one Br atom on free-standing monolayer h-BN with a four-atom hole (one N and its three neighbours) whose 6 rim atoms each carry one H, in its deepest site by r2SCAN+rVV10 -> maximum displacement d_max of any atom in the sheet 2.07 Å, total spin magnetic moment 1 μ_B